Simulation summary

r2SCAN+rVV10 gives HfGeSe₃ [Pnma] (temperature: 700, phases: crystal) a V_cryst (AIMD, 700 K) of 26.82 A^3/atom.